DFT results

The vacancy–aluminum complex (V_{O}–Al_{Ga}) in monoclinic Ga2O3 (Ga site with 6 O neighbours at a mean 2.00 Å and O site with 4 Ga neighbours at a mean 2.01 Å, magnetic moment 0 μ_B at q = +2 and 1 μ_B at q = +1, metastable configuration at q = +1) was studied in DFT-r2SCAN (remark: one charge is never the lowest (negative U); it has rearranged away from the named sites; the pair isn't bound at some charges; the host also self-traps holes; from an extrapolated curve; such barriers missed their lab check, and real ones can be far lower), where its hole capture barrier from Marcus theory (initial charge state +1) equals 1.46 eV.
Within r²SCAN-D4/SMD//B3LYP-D4, the aqueous cleavage of the In-O bond of InCl2(H2O)-OIn(OH)2(H2O) (a cluster model of In2O3) by HF (3 further explicit waters, etchant at 1 mol/L, a path on which the metal first binds the new group) (remark: this method missed its lab check; includes the metal's uptake of water; the metal may hold too few waters; forms with a further bridge, which can be much lower, were left out) is found to have a ΔG of the reactant complex vs. separated reactants (25 °C) of -65.9 kJ mol⁻¹, a free energy of the In–F bond-forming transition state TS1 relative to the isolated reactants at 25 °C of -47.2 kJ mol⁻¹, a G(intermediate) − G(separated reactants) at 25 °C (bond intact, new non-aqua ligand on the metal) of -83.9 kJ mol⁻¹, a ΔG(isolated reactants → transition state 2) for cleavage of the In–O bond at 25 °C of -52.1 kJ mol⁻¹ and a ΔGPC relative to isolated reactants (T = 25 °C) of -61.1 kJ mol⁻¹.
F out-diffusion at the Si-terminated tetragonal WSi2(112) surface (F_sub → F_ads between lowest-energy sites, starting depth ≤ 2.15 Å, weakest-bound of 4 adatoms per cell (4.8 nm⁻²), the rest coadsorbed) was studied in r²SCAN+rVV10 + harmonic transition-state theory on rescaled rev-vdW-DF2 geometries and vibrations (remark: not checked against measurements; a host atom moved far off its site; the saddle leads to a state with another adatom moved), where its lg(k/s⁻¹) at 200 °C equals 0.6, its lg(k/s⁻¹) at 300 °C equals 2.8 and its lg(k/s⁻¹) at 400 °C equals 4.3.
interstitially incorporated H close to where the HfO2/SiO2 stack meets a strained Si0.75Ge0.25(001) layer pseudomorphic to Si (3.7 Å into the Si0.75Ge0.25 from interface 1, the upper (001) face of Si0.75Ge0.25 against SiO2, bonded to 2 Si at charge +1, bonded to 1 Si at charge -1) was studied in TASK (remark: one site in one model; the same calculation in HSE06 missed its lab check), where its effective correlation energy U_eff at charge state 0 equals 0.24 eV.
Within DFT-HSE06, Sc on Si's site next to interstitial F in 4H-SiC in P63mc (4H polytype, charge +1, spin 1/2, on the quasi-cubic site of Si, about Cs symmetry, nucleus: Si with 4 C at 1.86 to 1.89 Å, 4.47 Å from the atom with the most spin, mean of 2 alike) (remark: rough, as it's sensitive to the k-mesh; the isotropic part lacks core polarization) is found to have a ²⁹Si principal hyperfine coupling constant (smallest in magnitude) of -0.05 MHz, a ²⁹Si principal hyperfine coupling constant (intermediate in magnitude) of -0.28 MHz and a silicon-29 hyperfine interaction along the principal axis of strongest coupling of -7.66 MHz.
one Al adatom on Al(111) with substitutional Zr at x = 0.25 in the first atomic layer was studied in RPBE (remark: not checked against measurements; the added element's arrangement is assumed), where its hopping diffusion barrier E_hop along the lowest-barrier direction equals 0.193 eV.
The zirconium–tin complex (Zr_{Si}–Sn_{Si}) in alpha-quartz SiO2 (defect charge +1, electron spin 1/2, point symmetry ~C1) was studied in DFT-HSE06, where its total net spin on oxygen atoms equals 1.02 electrons, its total net spin on silicon atoms equals 0.00 electrons, its total net spin on tin atoms equals -0.01 electrons and its total net spin on zirconium atoms equals -0.01 electrons.
Within LAK on r²SCAN geometries, a Ga atom (bonded to 4 O; to 5 O without the defect; 2.45 Å from the defect) at an O vacancy holding two H (charge 0; as two H on metals; the missing O was bonded to 2 Ga and 1 Zn; nearest metals Ga at 1.8 Å, Ga at 2.4 Å, Zn at 2.6 Å, Ga at 3.0 Å and Ga at 3.6 Å) in amorphous 1:4:1 indium-gallium-zinc oxide (remark: such values missed their lab check; a learned potential made the glass; includes a lasting rearrangement of the glass) is found to have a ⁷¹Ga NMR quadrupolar coupling parameter C_Q of -25.1 MHz.
Within DFT-r2SCAN, C_O point defect close to the interface of amorphous Al2O3 on amorphous InGaZn4O7 (0.3 Å into the a-Al2O3 from interface 1) (remark: one site in one model; one charge is only metastable; includes a wider rearrangement of the stack; the same calculation in HSE06 missed its lab check) is found to have an Et − Ev (+2/+1), a-InGaZn4O7 of 1.99 eV, an Et − Ev (+2/0), a-InGaZn4O7 of 1.63 eV, an Et − Ev (0/-2), a-InGaZn4O7 of 1.82 eV and an Et − Ev (-1/-2), a-InGaZn4O7 of 1.73 eV.
An O atom (bonded to 1 In and 3 Zn; 3.32 Å from the defect) at an O vacancy holding two H (charge +2; as one H on metal and a hydroxyl; the missing O was bonded to 4 Zn; nearest metals Zn at 1.7 Å, Zn at 2.0 Å, Zn at 2.2 Å, Zn at 2.6 Å and In at 3.1 Å) in amorphous oxide of In and Zn in the atomic ratio 1:5 was studied in DFT-r2SCAN (remark: not checked against measurements; a learned potential made the glass; includes a lasting rearrangement of the glass; without the cell's charged background, about 0.2 eV higher per unit of positive charge; with the core hole its sign may differ), where its initial-state chemical shift of the O 1s binding energy from its mean in the defect-free film equals 0.52 eV and its defect-induced initial-state shift in the O 1s binding energy of the same atom equals -0.10 eV.
the elementary step C2H4* → 2CH2* on CoSi2(110) (Co/Si-terminated) was studied in harmonic transition-state theory on r²SCAN+rVV10//rev-vdW-DF2 (remark: the same calculation in rev-vdW-DF2 missed its lab check on barriers), where its log10 of the forward rate coefficient in s⁻¹ at 200 °C equals 1.5, its log10 of the forward rate coefficient in s⁻¹ at 300 °C equals 3.5, its log10 of the forward rate coefficient in s⁻¹ at 400 °C equals 5.0, its 300 °C reverse rate constant per site at unit coverages, log10(k/s⁻¹) equals 0.0 and its log10 of the reactive sticking coefficient at 300 °C equals -0.3.
Ni(iPr-amd) adsorbed on Al-terminated Ni2Al3(10-11) (iPr-amd: N,N'-diisopropylacetamidinate) was studied in r²SCAN+rVV10//rev-vdW-DF2 (remark: the same calculation in rev-vdW-DF2 missed its lab check), where its energy of formation from Ni(s), CH4(g), NH3(g) and H2(g) equals 5.24 eV.
near-interfacial B_i defect in a SiO2/Si3N4 stack (1.1 Å into the amorphous Si3N4 from interface 2, bonded to 1 N + 2 O at charge +3, bonded to 1 N + 1 O + 1 Si at charge -1) was studied in TASK (remark: one site in one model; shallow levels aren't counted; includes a wider rearrangement of the stack; its rebonding leaves an atom further out short of a bond), where its energetically favored charge state with the Fermi level at the top of the valence band of amorphous Si3N4 equals 3 e and its stable charge state with the Fermi level at the conduction band minimum of a-Si3N4 equals -1 e.
Within PBEsol on r²SCAN+rVV10 geometries, a vacuum-separated ZrO2 (101) slab containing 6 cation planes and constructed from the tetragonal structure (space group P42/nmc) (hkl in the 3.6 × 3.6 × 5.2 Å setting, 1×2 supercell, unpassivated, 2 Al-substituted Zr sites and 1 O vacancy per 91 Å² cell, dopants in the first cation layer from the surface) (remark: the same calculation in r2SCAN+rVV10 missed its lab check) is found to have a segregation energy relative to the film center (negative = favorable) of -0.299 eV per Al.
the aqueous cleavage of the Si-N bond of SiF2-NH in the ring SiF2NH(SiH2NH)3 (a cluster model of silicon nitride) by acid hydrolysis with H3O⁺ (3 further explicit waters, etchant at 1 mol/L, an alternative to the lowest path found, associative path) was studied in ωB97M-V/C-PCM//B3LYP-D4 (remark: this method missed its lab check; a structure keeps a stray imaginary mode; ωB97M-V's Si-N barriers are far below those from measured etch rates), where its Δ‡G at 25 °C (greatest increase from the reactants or any preceding local minimum) equals 55.5 kJ mol⁻¹.
The oxygen–gallium complex (O_{As}–Ga_{As}) in GaAs (charge +1, atom: O with 3 Ga at 1.98 to 2.01 Å, part of the defect) was studied in PBEsol ΔSCF on r²SCAN geometries (remark: such values missed their lab check; the ground state's spin is unsure; one k-point can split like atoms by about 0.3 eV; less sure, as charge may have moved towards the hole), where its ΔEB(O 1s) relative to O_As (q = +1) equals -0.09 eV.
An O atom (bonded to 2 In and 2 Zn; to 2 In and 3 Zn without the defect; 1.97 Å from the defect) at interstitial H (charge +1; as a hydroxyl; nearest metals Zn at 2.5 Å, Zn at 2.5 Å, Zn at 2.7 Å, Zn at 2.7 Å and In at 2.8 Å) in amorphous oxide of In and Zn in the atomic ratio 1:2 was studied in DFT-r2SCAN (remark: not checked against measurements; a learned potential made the glass; without the cell's charged background, about 0.2 eV higher per unit of positive charge; with the core hole its sign may differ), where its initial-state chemical shift of the O 1s binding energy from its mean in the defect-free film equals 0.31 eV and its defect-induced initial-state shift in the O 1s binding energy of the same atom equals 0.39 eV.
Al-doped, O-deficient tetragonal HfO2 (P42/nmc) with Al on 12.5% of cation sites and compensating vacancies on 3.12% of O sites (εxx = εyy = 0% referred to the polar phase's (111) plane, this phase's own lowest-energy orientation, one SQS realization, Hf28Al4O62) was studied in HSE06 on r²SCAN+rVV10 geometries (remark: not checked against measurements; a more distorted form of the stress-free polar phase is lower; the tetragonal cell is distorted, and is tetragonal only on average), where its HOMO offset relative to the polar Pca2_1 film, with levels aligned at the anions equals -0.01 eV and its CBM relative to the polar Pca21 film's CBM, anion-aligned equals 0.39 eV.
An In atom (bonded to 6 O; 3.65 Å from the defect) at an O vacancy (charge 0; the missing O was bonded to 2 Ga and 1 Zn; nearest metals Ga at 1.5 Å, Ga at 1.5 Å, Zn at 2.0 Å, Ga at 2.9 Å and Zn at 3.5 Å) in amorphous 1:3:2 indium-gallium-zinc oxide was studied in DFT-r2SCAN (remark: such values missed their lab check, which had only other elements; a learned potential made the glass), where its indium-115 quadrupolar coupling C_Q equals 115 MHz and its EFG tensor asymmetry equals 0.76.
Within harmonic transition-state theory on RPBE//rev-vdW-DF2, the reaction H2* → 2 H* on Ir(111) precovered with 2.5 (Cp) per nm² (1.61 nm² cell) (remark: the saddle is mainly another motion than the bond's breaking) is found to have a log10 of the forward rate coefficient in s⁻¹ at 200 °C of 7.9, a log10 of the forward rate coefficient in s⁻¹ at 300 °C of 8.6, a log10 of the forward rate coefficient in s⁻¹ at 400 °C of 9.0, a 300 °C reverse rate constant per site at unit coverages, log10(k/s⁻¹) of 5.5 and a log10 of the reactive sticking probability at 300 °C, assuming no blocking by the layer of -4.7.
The etch step (*N)2(*NH)SiF + HF(g) → (*N)(*NH)SiF2 + *NH (HF breaking the Si-N back bond (to *N)) on amorphous Si3N4 surface terminated with 4.3 NH2 and 4.3 NH per nm² (1.16 nm² slab cell, reaction at the Si with starting bonds of 1.61 Å to F and 1.70, 1.78 and 1.82 Å to N, of which the 1.78 Å one is cleaved) was studied in transition-state theory on RPBE//r²SCAN+rVV10 (remark: r2SCAN+rVV10 missed its lab check on barriers; a higher saddle may lie on the way; a proton is already shared or passed in the adsorbed state; its edge-sharing tetrahedra may be unusually reactive; one patch of a glass that a learned potential made; one site of one small amorphous model; the surface is metastable, as it has a lower form), where its log10(k/s⁻¹) for barrier crossing from the adsorbed state at 25 °C equals -12.4, its log10(k/s⁻¹) for barrier crossing from the adsorbed state at 250 °C equals -1.6 and its log10(k/s⁻¹) for barrier crossing from the adsorbed state at 600 °C equals 4.2.
aqueous-phase oxidation of the germanium–hydrogen bond of Ge(GeH3)F2-H, a cluster representing germanium, by peroxyacetic acid (stepwise oxidation mechanism, 3 additional explicit waters, etchant concentration 1 mol/L) was studied in PBE0-D3(BJ)/SMD//B3LYP-D4 (remark: this method missed its lab check; ωB97M-V's barriers for Ge and SiGe are far above those from measured etch rates), where its Δ‡G at 25 °C (greatest increase from the reactants or any preceding local minimum) equals 105.7 kJ mol⁻¹ and its lg(k/s⁻¹) per bond from Eyring theory at 25 °C and c(etchant) = 1 mol/L equals -5.7.
the reaction Al(CH3)2Cl* → Al(CH3)Cl* + CH3* on Rh(100) was studied in rev-vdW-DF2 (remark: this method puts whole depositions too far uphill), where its ΔrE for separately adsorbed species equals -0.38 eV.
Within HSE06 ΔSCF on r²SCAN geometries, a Zn atom (neighbours O at 1.84, 1.90, 2.04 and 2.16 Å; nearest metal In at 3.00 Å; 3.02 Å from the defect) at interstitial H (charge +1; as a hydroxyl; nearest metals Zn at 2.5 Å, In at 2.7 Å, Zn at 3.0 Å, Zn at 3.1 Å and Ga at 3.4 Å) in low-density amorphous structure of InGaZnO4 at 5.24 grams per cubic centimetre (remark: not checked against measurements; a learned potential made the glass; includes a lasting rearrangement of the glass; without the cell's charged background, about 0.2 eV higher per unit of positive charge) is found to have a Zn 2p BE shift vs. mean Zn BE of the defect-free film of -0.22 eV.
An N atom (bonded to H and 2 C, and to Al of the surface) of intact adsorbed HNEtMe on bare α-Al2O3 (0001) substrate (surface coverage 0.73 nm⁻²) was studied in r²SCAN on r²SCAN+rVV10 geometries, where its Bader effective charge of nitrogen in the ground state equals -1.29 e, its net Bader charge of the core-ionized nitrogen atom, core-hole charge included equals -1.23 e and its adsorbate Bader electron gain in the core-hole state (overstates charge transfer) equals 0.11.
The vacancy–manganese complex (V_{Ga}–Mn_{Ga}) in GaN (charge -3, spin 2, about Cs symmetry, nucleus: Ga with 4 N at 1.92 to 1.96 Å, 3.19 Å from the atom with the most spin, mean of 2 alike) was studied in PBEsol on HSE06 geometries (remark: may be spin-contaminated), where its CQ(⁶⁹Ga) equals -6.81 MHz and its N↑ − N↓ in the atom's Voronoi cell equals 0.014 electrons.
Within r²SCAN + harmonic transition-state theory, a regular O atom near the interface of SiO2 on Si0.75Ge0.25(001) strained to Si (0.3 Å into the Si0.75Ge0.25 from interface 1, total charge +1, reaction: H in a bond of the channel → H on the interface's O) (remark: one path at one site in one model; only H's modes are counted; no tunnelling; not checked against measurements) is found to have a forward H/D kinetic isotope effect at 125 °C of 2.7, a forward H/D kinetic isotope effect at 400 °C of 1.9, a reverse-rate isotope ratio, H over D, at T = 125 °C of 5.6 and a reverse-rate isotope ratio, H over D, at T = 400 °C of 2.8.
The band of the Ge-H stretch of GeH bonded to three Si (2 modes per cell) at the reacting site before the step H* + H* → H2(g) (at two neighbouring top atoms (Ge-H and Ge-H)) on H-covered Si(111) surface (A_cell = 1.2 nm²) was studied in DFT-PBEsol (remark: not checked against measurements; rough, from few k-points), where its IR intensity per cell summed over both in-plane directions equals 0.0 km/mol.
Within DFT-PBEsol, fluorine migration along a Σ5 [001](310) symmetric tilt grain boundary of bcc-W (remark: the same calculation in r2SCAN missed its lab check) is found to have a F_i migration barrier, [001] direction of 0.61 eV and a F_i migration barrier, [1-30] direction of 1.39 eV.
Within PBEsol on HSE06 geometries, an O vacancy (charge 0; 0.5 Å into the amorphous SiO2 from the SiO2/HfO2 interface nearest the channel's upper face; nearest its centre are Si at 1.5 Å, O at 2.0 Å and Hf at 2.0 Å) in a stack of HfO2/SiO2/Si(001) (remark: atoms' shifts narrowly missed their lab check; one small model of the interface) is found to have a defect-induced initial-state O 1s core-level shift for one atom 3.2 Å from the defect center of -0.03 eV, an initial-state Si 2p BE shift due to the defect for the atom with the lower of 2 distinct values 3.4 Å from its center of -0.15 eV, an initial-state Si 2p core-level shift (CLS) in binding energy due to the defect for a single atom at 3.4 Å from its centre (higher in value of 2 inequivalent sites there) of 0.36 eV, a defect-induced initial-state O 1s core-level shift for one atom 3.5 Å from the defect center of 0.01 eV and a defect-induced initial-state Si 2p core-level shift for one atom 3.8 Å from the defect center of -0.15 eV.
The reaction In(N2H4)* + 3 F* → In vacancy + InF3(N2H4)(g) at a top In atom (originally bonded to 3 O and 3 F) on fluorinated bixbyite In2O3(111), with 3.4 F per nm² (1.78 nm² cell) was studied in HSE06-D3(BJ)//r²SCAN+rVV10 (remark: not checked against measurements; a state may be metastable), where its E_des of the etch product equals 5.53 eV.
Within PBEsol on r²SCAN geometries, Ni migration by the interstitial mechanism in Hf in P63/mmc (remark: not checked against measurements; a lower path may be missing; activation energies built on it missed their lab check) is found to have an Em along [001] of 0.36 eV and an upper bound on the barrier to 3D long-range migration, Em of 0.40 eV.